Calculated properties

With transition-state theory on RPBE with r2SCAN+rVV10's prefactor, we obtain for a single Pt adatom at an A step (with a square microfacet) of Ag(111) (remark: the same calculation in r2SCAN+rVV10 missed its lab check on barriers; the adatom is metastable, as it's lower once it enters or rearranges the surface) a hop frequency per pathway along the bottom of the step at 25 °C of 8200 s⁻¹, a hop frequency per pathway along the bottom of the step at 100 °C of 420000 s⁻¹, a hop frequency per pathway along the bottom of the step at 250 °C of 3.7e+07 s⁻¹ and a hop frequency per pathway along the bottom of the step at 400 °C of 4.4e+08 s⁻¹.
With transition-state theory on RPBE with r2SCAN+rVV10's prefactor, we obtain for a single Zn adatom at a B step (with a triangular microfacet) of Cu(111) (remark: the same calculation in r2SCAN+rVV10 missed its lab check on barriers) a hop frequency per pathway along the bottom of the step at 25 °C of 2e+08 s⁻¹, a hop frequency per pathway along the bottom of the step at 100 °C of 1.3e+09 s⁻¹, a hop frequency per pathway along the bottom of the step at 250 °C of 1.1e+10 s⁻¹ and a hop frequency per pathway along the bottom of the step at 400 °C of 3.6e+10 s⁻¹.